DFT results

Within PBE, Sr4Se3O (space group Pm-3m) (remark: doubtful: the cell and its end members may not have kept one structure) is found to have an E$_{mix}$ (ref. SrO and SrSe, both Fm$\bar{3}$m) of 213.7 meV/atom. Within WC, Sr$_{4}$SeO$_{3}$ (space group Pm$\bar{3}$m, no. 221) (remark: doubtful: the cell and its end members may not have kept one structure) is found to have an E$_{mix}$ (ref. SrO and SrSe, both Fm$\bar{3}$m) of 333.7 meV/atom.